With PBEsol+SOC, we obtain for orthorhombic ZrCo5 [Cmmm, orthorhombic] a net magnetization of 0.89 μB per atom.
Calculations on ZnSnSb2 [I-42d] (-1.5% uniaxial strain along [100]) with r2SCAN yield a strain energy of 1.078 meV atom⁻¹ and an applied uniaxial stress (σ > 0 for tension) of -0.715 GPa.
With PET-OMat-S (machine-learned potential), we obtain for trigonal Ru3Rh2Co7 [P3m1, trigonal] an arithmetic mean of the Voigt and Reuss shear moduli of 112.6 GPa, a VRH Young's modulus of 281.9 GPa, an elastic constant C11 of 357.1 GPa, an elastic constant C12 of 116.9 GPa, an elastic constant C13 of 98.89 GPa and an elastic constant C33 of 361.6 GPa.
Calculations on tetragonal Cr2Pt3 [I4/mmm, tetragonal] with r2SCAN (remark: doubtful: it relaxed to a cell whose proportions differ from the given one's by over 8%) yield an E_f of -0.26 eV per atom.
Calculations on tetragonal AlMnNi2C [P4/mmm, tetragonal] with PET-OMat-S (machine-learned potential) yield a lowest optical-branch frequency at the BZ center (negative for an imaginary mode) of 123.2 cm-1.
With PET-OMAD-S (machine-learned potential), we obtain for orthorhombic InGa3N2As2 [Cmm2, orthorhombic] a bulk modulus K of 96 GPa.
With r2SCAN, we obtain for Pb3SnSeTe2S [C2] a hole eff. mass (directional harmonic avg.) of 0.138 m_0.
Calculations on orthorhombic Cs3KPd2H4 [Amm2, orthorhombic] with r2SCAN yield an E_f of -0.30 eV per atom.
With r2SCAN+rVV10, we obtain for orthorhombic tin(II) bromide [Pnma, orthorhombic] an electron band mass of 0.57 m_0.
With r2SCAN+rVV10, we obtain for Mg3ZnO4 [Cmmm] an E_f of -2.67 eV per atom.
Calculations on TaAuGa2 [P4/mmm] with TM yield an average volume per atom of 16.0 A^3/atom.
With v2-sregTM, we obtain for cubic Mn6PtAl [Pm-3, cubic] a net magnetization of 2.64 μB per atom.
Calculations on Cd2LaPt [Cmcm] with PET-MAD-S 1.6 (machine-learned potential) yield an E_f of -0.72 eV per atom.
Calculations on Sc2TiInO6 [R3] with r2SCAN yield an a-axis lattice constant of 5.335 angstrom, a c-axis length of 14.34 angstrom, a density ρ of 4.912 g/cc, an avg. NN distance rNN of 2.055 angstrom, a min. Sc–1NN distance of 2.071 angstrom and a longest center-to-vertex distance in the Sc coordination polyhedron of 2.208 angstrom.
Calculations on rhombohedral CoCu2Ti4 [R-3m, rhombohedral] with PBEsol yield an average volume per atom of 14.4 A^3/atom.
Calculations on tetragonal CoRu8 [I4/mmm, tetragonal] with PBEsol yield a bulk modulus K of 334 GPa.